DFT results

ωB97M-V//ωB97X-D3(BJ) gives gaseous Ir(NH2)⁺ (quartet, cation of: amidoiridium) (remark: the doublet is spin-contaminated, so the true gap may differ much) an electronic energy of the doublet relative to the quartet of 0.18 eV.

PBE0-D3(BJ)//ωB97X-D3(BJ) predicts that gaseous CoH(chd)⁻ (quartet, anion of: (1,3-cyclohexadiene)hydridocobalt) (remark: the doublet is spin-contaminated, so the true gap may differ much; a ground state's spin is unsure) has an electronic energy of the doublet relative to the quartet of 0.14 eV.

B2GP-PLYP-D3(BJ)//ωB97X-D3(BJ) gives gaseous RhClBr2⁻ (quartet, anion of: dibromochlororhodium) (remark: a ground state's spin is unsure) an electronic energy of the doublet relative to the quartet of 0.04 eV.

B2GP-PLYP-D3(BJ)//ωB97X-D3(BJ) gives gaseous RuF6⁺ (quartet, cation of: ruthenium hexafluoride) (remark: the doublet is spin-contaminated, so the true gap may differ much; a ground state's spin is unsure; the ion may have a lower form) an electronic energy of the doublet relative to the quartet of 0.00 eV.